{"formula": "ordered Cs1.5Rb0.5AgBi", "sg": "#6", "xc": "DFT (PBEsol)", "enthalpy of formation [eV atom⁻¹]": -0.31}